Simulation summary

Crystal & Symmetry & Theory & D_calc [g cm⁻³] & Decomposition energy ΔEd (compound minus competing phases) [meV per atom] & Cohesive energy (E_coh) [eV per atom] \\
\hline
SbB7O12 & P-1 & r2SCAN meta-GGA & 2.55 & 37 & 6.38 \\